Simulation summary

BEEF-vdW gives a (001)-oriented ScTe₂ surface (Immm) (13.5 Å film) (remark: doubtful: it includes the strain energy of another functional's geometry) a surface energy of 1.17 J/m².
rev-vdW-DF2 predicts that PbCdSe₂ (C2/m) has a computed widest gap near the Fermi level of 0.210 eV and a computed gap between filled and empty levels of 0.210 eV.